{"compound": "Si(100)-(2×1), with one H on each dimer atom", "system": "reaction Si-H* + MgCp2 → Si-Mg(C5H5)* + CpH (ligand exchange on a hydrogen-ended surface), 1.18 nm² cell", "method": "ωB97M-V//r²SCAN+rVV10", "remark": "not checked against measurements", "pre-reaction adsorption energy, negative when bound [eV]": -0.60, "net reaction energy including product desorption, from separated reactants to separated products [eV]": 0.62, "ΔE_rxn from the separated reactants to the adsorbed products, prior to desorption [eV]": 0.17, "product desorption energy [eV]": 0.46}
{"compound": "silanol-terminated alpha-cristobalite SiO2 (101) surface, 4.9 OH nm⁻², all single silanols", "system": "etch step (*NH)2(*O)SiF + CH3F(g) → (*NH)(*O)SiF2 + *NH(CH3) (CH3F breaking the Si-N back bond; NH in place of two of the site's O neighbours), cell area 1.63 nm²", "method": "RPBE//r²SCAN+rVV10", "remark": "not checked against measurements", "binding energy of the reactant on the surface before reaction (negative if bound) [eV]": -0.11, "energy change from the separated reactants to the product [eV]": 0.98, "lowest reaction energy found among the sites, separated reactants to product [eV]": 0.45}